formula; system; method; remark; result
Si vacancy near the interface of a SiO2 layer on 4H-SiC(11-20); 0.7 Å into 4H-SiC from interface 1, site bonded to 3 C + 1 O; TASK; "one site in one model; not converged with the cell's size; the same calculation in HSE06 missed its lab check"; effective U for charge state -3 0.87 eV
interstitial H near the Si(001)/HfO2 interface; 0.1 Å into the amorphous HfO2 from interface 2, the lower (001) face of Si against HfO2, bonded to 2 Si at charge +1, bonded to 1 Si at charge -1; HSE06; "one site in one model; its rebonding leaves an atom further out short of a bond; this method missed its lab check"; effective U for charge state 0 -0.55 eV
aluminum vacancy near the Al2O3/Al0.25Ga0.75N(0001) interface; 6.0 Å into the Al0.25Ga0.75N from interface 1 (Ga-face (0001) Al0.25Ga0.75N against Al2O3), site bonded to 4 N; r²SCAN; "one site in one model; the defect moves or rebonds away from this site; a broken-symmetry spin state; the same calculation in HSE06 missed its lab check"; "effective U for charge state +2 -0.25 eV; effective U for charge state +1 -0.05 eV"
O_i near the o-Hf0.5Zr0.5O2(100)/a-Al2O3 interface; depth of 2.4 Å in amorphous Al2O3 from interface 1, 4 Al neighbor(s) in charge state 0, 3 Al neighbor(s) in charge state -2; HSE06; "one site in one model; not converged with the cell's size; this method missed its lab check"; effective U for charge state -1 -0.62 eV
interstitial hydrogen near the interfaces of SiO2 with the two polar faces of GaN; 1.5 Å into the amorphous SiO2 from interface 1, the Ga face, (0001), of GaN against SiO2, bonded to 1 O at charge +1, bonded to 1 Ga at charge -1; HSE06; "one site in one model; the H stays a proton, with its electrons on the stack's own atoms; this method missed its lab check"; effective U for charge state 0 -0.86 eV
In_i point defect near the interface of a-Al2O3 on a-InGa3Zn2O8; depth of 4.9 Å in amorphous Al2O3 from interface 2, 5 O neighbor(s) in charge state +3, 2 O neighbor(s) in charge state +1; HISS; "one site in one model; includes a wider rearrangement of the stack; the defect moves or rebonds away from this site; the same calculation in HSE06 missed its lab check"; effective U for charge state +2 -0.25 eV
Al-on-Si substitution near the SiO2/polar Al0.25Ga0.75N interfaces; a-SiO2/Al0.25Ga0.75N(000-1) N-face, interface 2, 5.7 Å into the a-SiO2, site bonded to 4 O; HSE06; "one site in one model; this method missed its lab check"; effective U for charge state 0 0.23 eV
an Al vacancy near the interface of pseudomorphic Al0.5Ga0.5N on GaN(0001); 6.0 Å into the Al0.5Ga0.5N from interface 2, the N face, (000-1), of GaN against Al0.5Ga0.5N, at a site bonded to 4 N; TASK; "one site in one model; a broken-symmetry spin state; the same calculation in HSE06 missed its lab check"; effective U for charge state 0 0.84 eV
hydrogen interstitial (H_i) in the vicinity of the monolayer MoS2/a-HfO2 interface; interface 2, 0.4 Å deep in monolayer MoS2, binds 1 O when in charge state +1 and 1 S when in charge state -1; TASK; "one site in one model; the same calculation in HSE06 missed its lab check"; effective U for charge state 0 -2.39 eV
interstitial O near the interface of SiO2 on Si0.75Ge0.25(110) strained to Si; 3.3 Å into the amorphous SiO2 from interface 1, bonded to 2 Si at charge 0, bonded to 2 Si at charge -2; r²SCAN; "one site in one model; its rebonding leaves an atom further out short of a bond; not converged with the cell's size; the same calculation in HSE06 missed its lab check"; effective U for charge state -1 0.62 eV
P vacancy near the interface of Al2O3 on InP(001) with In surface termination; 1.9 Å into the InP from interface 2, the lower cation-terminated (001) face of InP against Al2O3, at a site bonded to 4 In; HSE06; "one site in one model; the defect moves or rebonds away from this site; includes a wider rearrangement of the stack; this method missed its lab check"; "effective U for charge state +2 -0.15 eV; effective U for charge state +1 0.74 eV; effective U for charge state 0 0.18 eV"
Ge vacancy near the HfO2/Ge(001) interface; in Ge, 1.8 Å from interface 1 (upper Ge(001) face in contact with HfO2), site coordinated by 4 Ge; r²SCAN; "one site in one model; the defect moves or rebonds away from this site; includes a wider rearrangement of the stack; not converged with the cell's size; the same calculation in HSE06 missed its lab check"; "effective U for charge state +2 0.89 eV; effective U for charge state +1 0.73 eV"
N on O's site near the interface of amorphous Al2O3 on amorphous In3GaZn2O8; 0.1 Å into the amorphous In3GaZn2O8 from interface 1, at a site bonded to 1 Al + 1 Ga + 1 In; TASK; "one site in one model; includes a wider rearrangement of the stack; not converged with the cell's size; its depth differs with its charge; the same calculation in HSE06 missed its lab check"; effective U for charge state +1 -1.09 eV
near-interface V_Ga at Al2O3/In0.5Ga0.5As(110); In0.5Ga0.5As side of interface 1 (upper (110) face, against Al2O3), 1.0 Å deep, coordinated by 3 As + 1 O; HSE06; "one site in one model; the defect moves or rebonds away from this site; includes a wider rearrangement of the stack; not converged with the cell's size; this method missed its lab check"; "effective U for charge state +2 -0.13 eV; effective U for charge state +1 0.89 eV; effective U for charge state 0 -0.67 eV"
an O vacancy near the interface of amorphous HfO2 on amorphous In2O3; 0.6 Å into the amorphous In2O3 from interface 1, at a site bonded to 1 Hf + 2 In; r²SCAN; "one site in one model; a lower state of another sort isn't counted; a lower structure may be missing; the same calculation in HSE06 missed its lab check"; effective U for charge state +1 -0.72 eV
an O vacancy near the interface of Hf0.5Zr0.5O2/SiO2 on Si(001); 1.3 Å into the amorphous SiO2 from interface 4, the lower (001) face of Si against SiO2, at a site bonded to 2 Si; r²SCAN; "one site in one model; the same calculation in HSE06 missed its lab check"; effective U for charge state +1 -1.20 eV
interstitial hydrogen near the interfaces of Si3N4 with the two polar faces of GaN; in a-Si3N4, 2.7 Å from interface 1 with the Ga face (0001) of GaN, relaxed with 1 N bond(s) at charge +2 and 1 Si bond(s) at charge -1; HSE06; "one site in one model; the defect moves or rebonds away from this site; the H stays a proton, with its electrons on the stack's own atoms; this method missed its lab check"; effective U for charge state +1 3.42 eV
H interstitial near the Al2SiO5/GaN(0001) interface; in a-Al2SiO5, 2.8 Å from interface 2 with the N face (000-1) of GaN, relaxed with 1 O bond(s) at charge +1 and 1 Al bond(s) at charge -1; TASK; "one site in one model; its depth differs with its charge; the same calculation in HSE06 missed its lab check"; effective U for charge state 0 -4.08 eV
arsenic vacancy (V_As) close to the interface of gallium-terminated GaAs(001) with Al2O3; site 7.6 Å inside GaAs from interface 1, where the upper (001) face of GaAs, terminated by cations, meets Al2O3, with 4 Ga nearest neighbours; r²SCAN; "one site in one model; the defect moves or rebonds away from this site; not converged with the cell's size; the same calculation in HSE06 missed its lab check"; "effective U for charge state -1 0.45 eV; effective U for charge state -2 -0.33 eV"
Ga-on-Si substitutional defect near the amorphous SiO2/amorphous InGaZnO4 heterointerface; site in the amorphous SiO2 film, 0.1 Å off interface 1, CN = 4 (O); TASK; "one site in one model; involves a charge at which the stack's own anions bond to each other; not converged with the cell's size; the same calculation in HSE06 missed its lab check"; effective U for charge state 0 1.04 eV
interstitial O near the interface of amorphous HfO2 on amorphous InGaZn4O7; 0.1 Å into the amorphous HfO2 from interface 2, bonded to 1 O at charge +2, bonded to 2 Hf + 1 In at charge -2; TASK; "one site in one model; the same calculation in HSE06 missed its lab check"; effective U for charge state +1 0.69 eV
Ge vacancy near the GeO2/Ge(001) interface; 2.1 Å on the Ge side of interface 1, site bonded to 4 Ge atoms; HISS; "one site in one model; the defect moves or rebonds away from this site; includes a wider rearrangement of the stack; its rebonding leaves an atom further out short of a bond; not converged with the cell's size; the same calculation in HSE06 missed its lab check"; effective U for charge state -3 -1.04 eV
a Ga vacancy near the interface of HfO2 on GaN(0001); 6.1 Å into the GaN from interface 1, the Ga face, (0001), of GaN against HfO2, at a site bonded to 4 N; HISS; "one site in one model; the defect moves or rebonds away from this site; a broken-symmetry spin state; the same calculation in HSE06 missed its lab check"; "effective U for charge state +2 -0.98 eV; effective U for charge state +1 0.40 eV"
O interstitial in an amorphous In-Ga mixed oxide (In:Ga = 2:1 by moles of metal); where the defect of charge 0 is a peroxide species, first O coordinated to Ga at 2.07 Å and In at 2.31 and 2.55 Å, second to In at 2.14 and 2.19 Å; DD-PBE0; "a learned potential made the glass; not checked against measurements, and a related check on crystals missed; a single hole may be bound too weakly; one site in one model"; U_eff -0.87 eV
a Si vacancy near the interface of ZrO2/SiO2 on Si(001); 1.7 Å into the Si from interface 1, the upper (001) face of Si against SiO2, at a site bonded to 4 Si; TASK; "one site in one model; a nearby site is lower; a lower state of another sort isn't counted; includes a wider rearrangement of the stack; not converged with the cell's size; the same calculation in HSE06 missed its lab check"; effective U for charge state -1 0.63 eV
N on O's site near the interface of amorphous HfO2 on amorphous In3GaZn2O8; 0.5 Å into the amorphous In3GaZn2O8 from interface 1, at a site bonded to 1 Ga + 1 Hf + 1 Zn; HISS; "one site in one model; includes a wider rearrangement of the stack; not converged with the cell's size; its depth differs with its charge; the same calculation in HSE06 missed its lab check"; "effective U for charge state +4 -0.54 eV; effective U for charge state +3 0.05 eV"
self-trapped holes (a peroxide at charge +2) in amorphous Ga-Zn oxide (Ga:Zn = 1:5); on atoms within a few Å of an O site at the top of the valence band, originally bonded to Ga at 1.89 Å, Zn at 2.02 Å, Zn at 2.08 Å, Zn at 2.16 Å; HISS; "a learned potential made the glass; not checked against measurements, and a related check on crystals missed; a single hole may be bound too weakly; one site in one model; includes a lasting rearrangement of the glass; a lower form of another sort isn't counted"; U_eff -1.92 eV
O vacancy near the interfaces of HfO2 over SiO2 on Si(001); a-SiO2, 1.7 Å from interface 3, the 2nd SiO2/HfO2 interface, site with 2 Si neighbours; r²SCAN; "one site in one model; not converged with the cell's size; the same calculation in HSE06 missed its lab check"; effective U for charge state +1 -1.85 eV
V_Si near the interface of SiO2 on a strain-relaxed Si0.5Ge0.5(001) substrate; 8.9 Å deep in Si0.5Ge0.5 from interface 2, site coordinated by 2 Ge and 2 Si; HISS; "one site in one model; a nearby site is lower; a lower state of another sort isn't counted; not converged with the cell's size; the same calculation in HSE06 missed its lab check"; effective U for charge state -2 0.48 eV
single arsenic vacancy near the interface of fully strained Al0.25Ga0.75As on (001)-oriented GaAs; 7.8 Å deep in Al0.25Ga0.75As from interface 2, site coordinated by 1 Al and 3 Ga; TASK; "one site in one model; the same calculation in HSE06 missed its lab check"; "effective U for charge state +2 -0.39 eV; effective U for charge state +1 1.10 eV; effective U for charge state 0 0.02 eV"
an In vacancy near the interface of HfO2 on In-terminated InAs(001); 0.2 Å into the InAs from interface 2, the lower cation-terminated (001) face of InAs against HfO2, at a site bonded to 2 As + 3 O; TASK; "one site in one model; includes a wider rearrangement of the stack; the carrier is trapped on other atoms nearby; the defect moves or rebonds away from this site; not converged with the cell's size; the same calculation in HSE06 missed its lab check"; "effective U for charge state 0 -1.41 eV; effective U for charge state -1 1.01 eV"
O_i point defect near the interface of a-Al2O3 on a-SiO2; depth of 0.9 Å in amorphous Al2O3 from interface 2, 4 Al neighbor(s) in charge state +2, 4 Al neighbor(s) in charge state -2; HISS; "one site in one model; the defect moves or rebonds away from this site; not converged with the cell's size; an unsure charge correction; the same calculation in HSE06 missed its lab check"; effective U for charge state +1 -0.57 eV